crystal & symmetry & system & functional & remark & result \\
\hline
V & Im-3m & B trapped at a vacancy, B next to 14 V, including the vacancy's formation, B taken from α-rhombohedral B & r2SCAN+rVV10 on rescaled r2SCAN geometries & not checked against measurements; run without spin, though r2SCAN would give the crystal moments & solution energy without ZPE correction 0.30 eV \\
NbN (niobium mononitride) & No. 187 & Pd$_{N}$ & r²SCAN & not checked against measurements & solution energy of Pd relative to bulk Pd and N$_{2}$ 9.33 eV \\